LAK gives PdS₂Cl₆ in P-1, triclinic a theoretical band-gap energy of 2.01 eV.
HISS predicts that Ti₆AgAl in P-6m2, hexagonal has a theoretical band-gap energy of 0.00 eV.
GW (G₀W₀@r2SCAN) predicts that Rb₂IBrF₂ in Cmcm, orthorhombic has a theoretical band-gap energy of 4.95 eV.
HSE06 predicts that Ti₂ZnGe in I4/mmm, tetragonal has a theoretical band-gap energy of 0.00 eV.
HSE12 predicts that InB₃As₄ in R3m, rhombohedral (at 10 GPa) has a theoretical band-gap energy of 0.00 eV.
HSE06 predicts that Mn2Fe2N in P4/mmm has a theoretical band-gap energy of 0.00 eV.
r2SCAN gives ceria (CeO₂) (uniaxial strain ε = +1.5% along [001]) a theoretical band-gap energy of 2.12 eV. Measurements on unstrained CeO2 (cubic, Fm-3m) find a band gap of 3.2 eV.
PBEsol gives HfS₂ in Fd-3m, cubic (remark: doubtful: two programs disagree under PBEsol) a theoretical band-gap energy of 0.41 eV. Measurements on HfS2 (P-3m1) find a band gap of 1.96 eV.
HSE06 gives RuCu₂ in Immm, orthorhombic a theoretical band-gap energy of 0.00 eV.
mBJ predicts that AlSiCN in P3m1 (+3% biaxial strain in the (11-20) plane, other dimensions held) has a theoretical band-gap energy of 4.18 eV.
HSE06 predicts that YbHgSn in P63mc (-2% biaxial strain in the (0001) plane) has a theoretical band-gap energy of 0.00 eV.
HSE06 predicts that BaZnGa3 in I4mm has a theoretical band-gap energy of 0.00 eV.